Simulation summary

Formula  Symmetry  System  Functional  Remark  Result
gaseous InHMeCl  -  name: chlorohydrido(methyl)indium  binary-encounter-Bethe (BEB) theory on Hartree-Fock orbitals with an ωB97M-V threshold  not checked against measurements  electron-impact TICS at 100 eV 10.2 Å²; electron-impact TICS at 200 eV 8.14 Å²; electron-impact TICS at 500 eV 4.87 Å²; electron-impact TICS at 1000 eV 2.99 Å²
gas-phase reaction Zr(MeCp)2Me(OMe) + NH3 → Zr(MeCp)2(NH2)(OMe) + CH4  -  -  r²SCAN-D4//PBE0-D3(BJ)  not checked against measurements; the barrier from the reactants' complex may be much higher  ΔH‡ (298 K), one step, relative to separated reactants 75.1 kJ mol⁻¹
second intermediate in the aqueous cleavage of the Si-Si bond of Si(GeH3)2(OH)-SiH3 (a cluster model of SiGe) by OH⁻  -  3 further explicit waters, etchant at 1 mol/L, associative path; at this point: with the bond broken and a new group on the center  B3LYP-D4/C-PCM  -  length of the Si–Si bond to the leaving group 4.078 Å
conversion of the ring species cyclo[CH(O)CH₂CH₂CHCHCH]* to cyclo[CH(O)CH₂CHCHCHCH]* with release of H* onto Rh(111)  -  -  RPBE//rev-vdW-DF2  -  activation energy from the adsorbed reactant 0.67 eV
LiRh3  Imm2  r2SCAN structure, axes a < c < b  HSE06  -  ballistic conductance per unit area across the (001) plane 1.06 ×10¹⁵ S/m²; ballistic conductance per unit area across the (100) plane 1.39 ×10¹⁵ S/m²; ballistic conductance per unit area across the (010) plane 0.694 ×10¹⁵ S/m²; ballistic conductance per unit area across the (110) plane 1.37 ×10¹⁵ S/m²; ballistic conductance per unit area across the (101) plane 1.31 ×10¹⁵ S/m²; ballistic conductance per unit area across the (011) plane 1.03 ×10¹⁵ S/m²
2×1-reconstructed Si(100) with both atoms of each dimer terminated by one Cl apiece  -  PH3 adsorbed, 1.18 nm² cell, gas at 10 Pa  transition-state theory on ωB97M-V//r²SCAN+rVV10  not checked against measurements  log10 θeq of the intact molecule at 250 °C, neglecting reactions -8.3
an extra Na atom in amorphous ZnSnO3  -  charge +1, Fermi level at mid-gap, mean over cells' lowest sites  r²SCAN+rVV10 on r²SCAN geometries  not checked against measurements; a learned potential made the glass  formation energy in the Na-rich limit (bulk Na reference) -2.99 eV; solution energy relative to a free sodium atom -4.12 eV
gas-phase dissociation SiPhF2 → SiPhF + F  -  -  B2GP-PLYP-D3(BJ)//ωB97X-D3(BJ)  not checked against measurements  bond cleavage energy at 0 K 5.05 eV
gaseous BCl3(NCMe)  -  name: (acetonitrile)trichloroboron  r²SCAN-D4//ωB97X-D3(BJ)  not checked against measurements  vertical IP 9.46 eV; adiabatic ionization energy (AIE) 9.31 eV; electron affinity (adiabatic) 1.46 eV; VDE of the anion 3.11 eV
B3 aluminium phosphide  -  nickel interstitial (Niᵢ)  DD-RSH-CAM  a lower state may be missing; this method missed its lab check on levels  zero-phonon transition energy for electron capture by the q = +2 defect 1.78 eV; Franck–Condon shift for electron capture at charge +2 0.21 eV; mean phonon energy Eph for capture of an electron by the +2 charge state 48 meV; lower bound on the Huang–Rhys factor S for electron capture in charge state +2 4.5; classical energy barrier to non-radiative electron capture by the defect in charge state +2 2.88 eV; emission peak energy for radiative electron capture in charge state +2 1.57 eV
O vacancy filled by one H in amorphous In-Ga-Zn oxide, In:Ga:Zn atomic ratio 3:1:1  -  mean over 4 sites with 2 In + 2 Zn around the site  HSE06  a learned potential made the glass; not checked against measurements; in r2SCAN it would probably ionise first at some sites  smallest single-jump barrier for metal-bonded H to form a hydroxyl group, charge state +1 1.23 eV; easiest single-hop barrier for hydrogen migration among the metal cations, charge state +1 1.69 eV
gas-phase dissociative ionization e⁻ + SiMe3(OPh) → SiMe2(OPh) + CH3⁺ + 2 e⁻  -  -  r²SCAN-D4//ωB97X-D3(BJ)  not checked against measurements  thermochemical threshold at 0 K 13.81 eV